Calculated properties

ZnHg4SeTe4 in Imm2, No. 44 by Stillinger-Weber (force field) => volume 31.4 Å³ per atom
In6S2OSe6 in Imm2, No. 44 by HLE16 => mean electron mass 0.34 electron masses
C4H7BrINTe2 in Cc, -1% uniaxial strain along [001] by HSE06 => lattice constant a 18.55 Å, lattice constant b 6.516 Å, lattice constant c 13.21 Å, density 3.003 g/cm³, mean distance to the nearest neighbour 1.472 Å, shortest distance from H to its first shell of neighbours 1.085 Å
K2CdGeSe4 in I-4, No. 82 by GW (G0W0 from r2SCAN) => calculated smallest direct gap 3.058 eV, median energy of the optical transitions 6.729 eV
SrCu3O4 in Cmmm by r2SCAN+rVV10 => net moment 0.12 μB per atom
2H-gallium monosulfide by rev-vdW-DF2 => hole mass (harmonic mean over directions) 0.379 m_e
Hf3Cr2C2N3 in R3m, No. 160 by optB88-vdW => density of states within about 0.2 eV of the Fermi level 0.432 states/eV per atom, spin polarisation near the Fermi level 40.22 %, largest spin moment on one atom 1.913 μB
Ta2W3N5 in Amm2, +1% biaxial strain in the (001) plane by r²SCAN => longest distance from N to its first shell of neighbours 2.241 Å, strain normal to the (001) plane -0.636 %
CaBiSe2F in P4/nmm by PBEsol => hole mass (harmonic mean over directions) 0.183 m_e, median energy of the optical transitions 1.875 eV
CdZn3SnO6 in R3m, No. 160 by WC => calculated band gap 0.00 eV
TaPd7 in Fm-3m, No. 225 by PBEsol+DMFT => largest lasting moment of a d shell in the paramagnet 0.052 μB, largest instantaneous moment of a d shell 0.719 μB, mass enhancement of the quasiparticles 1.065
silver thioaluminate in Aem2, No. 39 by r2SCANh (remark: doubtful: it includes the strain energy of another functional's geometry) => energy relative to the I-42d order 74.13 meV/atom
HfTi2Zn3 in P4/mmm, No. 123 by HSE06 => lowest optical phonon at the zone centre (negative if imaginary) 100.3 cm⁻¹
Ca2AsI in P3m1, No. 156 by PET-OMat-S+D3(BJ) (machine-learned potential) => energy of formation -1.48 eV per atom
WFe2Ni in P4/mmm, No. 123, +0.8% biaxial strain in the (001) plane by r²SCAN => volume 11.9 Å³ per atom
Zr2SnSSe5 in Cm, No. 8 by r2SCAN+D3(BJ) (remark: doubtful: the gap is so narrow that the bands may be inverted) => hole mass (harmonic mean over directions) 0.595 m_e